Simulation summary

Q: What does rev-vdW-DF2 give for SiO on the Ni/Si-terminated (111) surface of NiSi?
A: The shortest bond from adsorbate O to surface Si is 1.71 Å, the shortest bond from adsorbate Si to surface Si is 2.32 Å, the shortest bond from adsorbate Si to surface Ni is 2.39 Å and the O-Si bond length within the adsorbate is 1.70 Å.

Q: What does rev-vdW-DF2 give for OH adsorbed on the Si-terminated (112) surface of tetragonal MoSi₂?
A: The shortest bond from adsorbate O to surface Si is 1.67 Å and the O-H bond length within the adsorbate is 0.97 Å.

Task: estimate the rev-vdW-DF2 result for SiClOC(CH₃)(CHC(CH₃)(O)) on the Si-terminated NiSi₂(111) surface.
Answer: shortest bond from adsorbate O to surface Si 1.70 Å, shortest bond from adsorbate C to surface Si 2.02 Å, shortest bond from adsorbate Si to surface Ni 2.29 Å, shortest bond from adsorbate Si to surface Si 2.32 Å, longest C-C bond length within the adsorbate 1.53 Å and longest C-O bond length within the adsorbate 1.45 Å

Q: What does vdW-DF2 give for EtOH adsorbed on bare CoSi2(111), ending in a Si-Co-Si trilayer (associative (non-dissociative) adsorption at 0.91 nm⁻²)?
A: The shortest bond from adsorbate O to surface Si is 2.16 Å.

Task: estimate the rev-vdW-DF2 result for CO2 adsorbed on Si-terminated IrSi(011) (axes b < a < c).
Answer: shortest bond from adsorbate O to surface Si 1.72 Å, shortest bond from adsorbate C to surface Ir 2.09 Å, shortest bond from adsorbate C to surface Si 2.40 Å and longest O-C bond length within the adsorbate 1.37 Å

Q: What does rev-vdW-DF2 give for SiCl₃OC(CH₃)(CHC(CH₃)(O)) on the Co/Si-terminated CoSi(100) surface (remark: a lower, chelated state may have been missed)?
A: The shortest bond from adsorbate O to surface Si is 1.81 Å, the shortest bond from adsorbate C to surface Co is 2.02 Å, the shortest bond from adsorbate Cl to surface Co is 2.42 Å, the longest C-C bond length within the adsorbate is 1.51 Å, the longest C-O bond length within the adsorbate is 1.43 Å and the O-Si bond length within the adsorbate is 1.60 Å.

Q: What does rev-vdW-DF2 give for OSiO adsorbed on the Si-terminated (112) surface of tetragonal WSi₂ (remark: the surface itself rearranges)?
A: The shortest bond from adsorbate O to surface Si is 1.77 Å, the shortest bond from adsorbate Si to surface W is 2.38 Å, the shortest bond from adsorbate Si to surface Si is 2.49 Å and the longest O-Si bond length within the adsorbate is 1.67 Å.

Q: What does r2SCAN+rVV10 give for atomic O adsorbed on α-cristobalite SiO2(101) with 4.9 Si-H per nm² (θ = 0.61 nm⁻²) (remark: at best metastable, as a reacted form is lower in r2SCAN+rVV10; a bond of the surface opens)?
A: The shortest bond from adsorbate O to surface Si is 1.67 Å and the shortest bond from adsorbate O to surface O is 1.49 Å.

Task: estimate the rev-vdW-DF2 result for atomic O adsorbate on the Mo₅Si₃(110) surface with Si termination.
Answer: shortest bond from adsorbate O to surface Si 1.75 Å and shortest bond from adsorbate O to surface Mo 2.11 Å

Q: What does r2SCAN+rVV10 give for acetone adsorbed on amorphous Si2N2O with 1.7 NH2, 3.4 OH and 3.4 NH per nm² (associative (non-dissociative) adsorption at 0.85 nm⁻²) (remark: one small patch, and a learned potential made the glass; the surface is metastable, as it has a lower form)?
A: The shortest bond from adsorbate O to surface Si is 1.70 Å, the shortest bond from adsorbate C to surface N is 1.48 Å, the shortest hydrogen bond (O-H···O, from the surface's H to the acceptor) is 1.89 Å and the largest change in C-O bond length on adsorption is 0.219 Å.

Q: What does rev-vdW-DF2 give for OSiO adsorbed on Si-terminated PtSi(011) (axes b < a < c)?
A: The shortest bond from adsorbate O to surface Si is 1.66 Å and the O-Si bond length within the adsorbate is 1.69 Å.

Task: estimate the r2SCAN+rVV10 result for atomic O adsorbed on β-Si3N4(0001) with 6.0 Cl and 6.0 NH per nm² (θ = 0.67 nm⁻²) (remark: at best metastable, as a reacted form is lower in r2SCAN+rVV10; a bond of the surface opens).
Answer: shortest bond from adsorbate O to surface Si 1.64 Å and shortest bond from adsorbate O to surface N 1.43 Å